[PBEsol] Sr2MoWO8 (space group I-4m2): formation energy referenced to the I41/amd phases of SrWO4 and SrMoO4 = 0.080 meV/atom